Simulation summary

With ωB97M-V//ωB97X-D3(BJ), we obtain for the gas-phase dissociative electron attachment e⁻ + AlH(nPr) → AlH + nPr⁻ (remark: not checked against measurements) a thermodynamic threshold (T = 0 K) of 1.69 eV. Calculations on the gas-phase dissociative ionization e⁻ + SnH3(OMe) → SnH2(OMe) + H⁺ + 2 e⁻ with r²SCAN-D4//ωB97X-D3(BJ) (remark: not checked against measurements) yield a thermodynamic threshold (T = 0 K) of 16.59 eV. With r²SCAN-D4//ωB97X-D3(BJ), we obtain for the gas-phase dissociative electron attachment e⁻ + (SiMeCl2)2 → SiMeCl2⁻ + SiMeCl2 (parent molecule: 1,1,2,2-tetrachloro-1,2-dimethyldisilane) (remark: not checked against measurements) a thermodynamic threshold (T = 0 K) of 1.12 eV. Calculations on the dissociative (e,2e) reaction of gas-phase GeH2I2 leading to neutral GeHI2 and the H⁺ ion with B2GP-PLYP-D3(BJ)//ωB97X-D3(BJ) (remark: not checked against measurements) yield a thermodynamic threshold (T = 0 K) of 16.72 eV. With ωB97M-V//ωB97X-D3(BJ), we obtain for the gas-phase dissociative electron attachment e⁻ + EtCOOH → CH3CH2CO2 + H⁻ (parent molecule: propionic acid) (remark: not checked against measurements) a thermodynamic threshold (T = 0 K) of 3.93 eV. Calculations on ion-pair production in the gas phase (e + SbOCl → SbCl⁺ + O⁻ + e) with CCSD(T)//ωB97X-D3(BJ) (remark: not checked against measurements) yield a thermodynamic threshold (T = 0 K) of 11.53 eV. With r²SCAN-D4//ωB97X-D3(BJ), we obtain for the gas-phase dissociative ionization e⁻ + SnCl3(acac) → SnCl3⁺ + acac + 2 e⁻ (acac: acetylacetonato) (remark: not checked against measurements) a thermodynamic threshold (T = 0 K) of 11.77 eV. Calculations on the gas-phase dissociative ionization e⁻ + PCl2(OEt) → PCl2 + OEt⁺ (rearranged) + 2 e⁻ with B2GP-PLYP-D3(BJ)//ωB97X-D3(BJ) (remark: not checked against measurements) yield a thermodynamic threshold (T = 0 K) of 10.02 eV. Calculations on the gas-phase dissociative electron attachment e⁻ + SiMe3(SH) → SiMe3 + SH⁻ with B2GP-PLYP-D3(BJ)//ωB97X-D3(BJ) (remark: not checked against measurements) yield a thermodynamic threshold (T = 0 K) of 1.80 eV. Calculations on the production of OH⁻ plus WCl2 by dissociative attachment of a free electron to vapor-phase WCl2(OH) with ωB97M-V//ωB97X-D3(BJ) (remark: not checked against measurements; a ground state's spin is unsure) yield a thermodynamic threshold (T = 0 K) of 3.15 eV. With ωB97M-V//ωB97X-D3(BJ), we obtain for the gas-phase dissociative electron attachment e⁻ + WOCl4(OMe2) → WOCl4⁻ + Me2O (remark: not checked against measurements) a thermodynamic threshold (T = 0 K) of -3.10 eV. Calculations on the gas-phase dissociative electron attachment e⁻ + GeMe(OMe)3 → Ge(OMe)3⁻ + CH3 with r²SCAN-D4//ωB97X-D3(BJ) (remark: not checked against measurements) yield a thermodynamic threshold (T = 0 K) of 0.69 eV. Calculations on the dipolar dissociation (DD) channel e⁻ + C2F5Cl → [CF3]⁻ + [CF2Cl]⁺ + e⁻ (gas phase) (parent molecule: chloropentafluoroethane) with ωB97M-V//ωB97X-D3(BJ) (remark: not checked against measurements) yield a thermodynamic threshold (T = 0 K) of 10.57 eV. Calculations on the gas-phase ion-pair formation e⁻ + InMe(OH) → In(OH)⁺ + CH3⁻ + e⁻ with PBE0-D3(BJ)//ωB97X-D3(BJ) (remark: not checked against measurements) yield a thermodynamic threshold (T = 0 K) of 9.73 eV. Calculations on the gas-phase ion-pair formation e⁻ + PH2(OEt) → PH(OEt)⁺ + H⁻ + e⁻ with ωB97M-V//ωB97X-D3(BJ) (remark: not checked against measurements) yield a thermodynamic threshold (T = 0 K) of 10.15 eV. Calculations on the gas-phase dissociative ionization e⁻ + BMe(NH2) → B(NH2)⁺ + CH3 + 2 e⁻ with r²SCAN-D4//ωB97X-D3(BJ) (remark: not checked against measurements) yield a thermodynamic threshold (T = 0 K) of 11.77 eV. Calculations on the Ni(CO)3⁻ + NH3 channel of dissociative attachment to Ni(CO)3(NH3) in the gas phase with ωB97M-V//ωB97X-D3(BJ) (remark: not checked against measurements) yield a thermodynamic threshold (T = 0 K) of -0.35 eV. Calculations on the gas-phase ion-pair formation e⁻ + AsMe2(SMe) → AsMe2⁺ + SMe⁻ + e⁻ with r²SCAN-D4//ωB97X-D3(BJ) (remark: not checked against measurements) yield a thermodynamic threshold (T = 0 K) of 8.77 eV. Calculations on the gas-phase dissociative ionization e⁻ + AlMeEt → AlEt + CH3⁺ + 2 e⁻ with PBE0-D3(BJ)//ωB97X-D3(BJ) (remark: not checked against measurements) yield a thermodynamic threshold (T = 0 K) of 12.01 eV. With ωB97M-V//ωB97X-D3(BJ), we obtain for the production of OH⁻ plus MgCl by dissociative attachment of a free electron to vapor-phase MgCl(OH) (remark: not checked against measurements) a thermodynamic threshold (T = 0 K) of 2.95 eV. With PBE0-D3(BJ)//ωB97X-D3(BJ), we obtain for the gas-phase dissociative electron attachment e⁻ + HfCp2(OH)2 → HfCp2(OH)⁻ + OH (remark: not checked against measurements) a thermodynamic threshold (T = 0 K) of 4.67 eV. Calculations on the gas-phase electron–RuBr2(CO)3 collision process yielding the RuBr(CO)3⁺ fragment ion, a neutral Br atom and 2 free electrons with r²SCAN-D4//ωB97X-D3(BJ) (remark: not checked against measurements) yield a thermodynamic threshold (T = 0 K) of 10.59 eV. Calculations on the gas-phase dissociative ionization e⁻ + GeH2(tBu) → GeH2⁺ (as loosely held pieces) + tBu + 2 e⁻ with B2GP-PLYP-D3(BJ)//ωB97X-D3(BJ) (remark: not checked against measurements) yield a thermodynamic threshold (T = 0 K) of 10.61 eV. With PBE0-D3(BJ)//ωB97X-D3(BJ), we obtain for the gas-phase dissociative electron attachment e⁻ + AlCl2(dmp) → AlCl2⁻ + dmp (dmp: 3-dimethylaminopropyl) (remark: not checked against measurements) a thermodynamic threshold (T = 0 K) of 2.37 eV. Calculations on the gas-phase dissociative ionization e⁻ + GaH(NMe3) → GaH + NMe3⁺ + 2 e⁻ with B2GP-PLYP-D3(BJ)//ωB97X-D3(BJ) (remark: not checked against measurements) yield a thermodynamic threshold (T = 0 K) of 8.36 eV. Calculations on the gas-phase dissociative ionization e⁻ + BaF2 → BaF + F⁺ + 2 e⁻ with ωB97M-V//ωB97X-D3(BJ) (remark: not checked against measurements) yield a thermodynamic threshold (T = 0 K) of 23.53 eV. With r²SCAN-D4//ωB97X-D3(BJ), we obtain for the dissociative (e,2e) reaction of gas-phase HfCl3(NH3) leading to neutral HfCl2(NH3) and the Cl⁺ ion (remark: not checked against measurements) a thermodynamic threshold (T = 0 K) of 18.52 eV. With PBE0-D3(BJ)//ωB97X-D3(BJ), we obtain for the electron-induced ion-pair dissociation of gaseous GeCl2(C2H4) into C2H4⁺ and GeCl2⁻ (remark: not checked against measurements) a thermodynamic threshold (T = 0 K) of 9.05 eV. Calculations on the dissociative (e,2e) reaction of gas-phase TaH3 leading to neutral TaH2 and the H⁺ ion with r²SCAN-D4//ωB97X-D3(BJ) (remark: not checked against measurements; a ground state's spin is unsure) yield a thermodynamic threshold (T = 0 K) of 16.72 eV. Calculations on the gas-phase dissociative electron attachment e⁻ + PhCOOH → Ph + HOCO⁻ (parent molecule: benzoic acid) with PBE0-D3(BJ)//ωB97X-D3(BJ) (remark: not checked against measurements) yield a thermodynamic threshold (T = 0 K) of 3.26 eV. Calculations on electron-impact fragmentation of free [InBr3]2 into the InBr3⁺ cation and the InBr3⁻ anion with PBE0-D3(BJ)//ωB97X-D3(BJ) (remark: not checked against measurements) yield a thermodynamic threshold (T = 0 K) of 8.75 eV. Calculations on ion-pair production in the gas phase (e + BrNO → NBr⁺ + O⁻ + e) with CCSD(T)//ωB97X-D3(BJ) (remark: not checked against measurements) yield a thermodynamic threshold (T = 0 K) of 14.38 eV.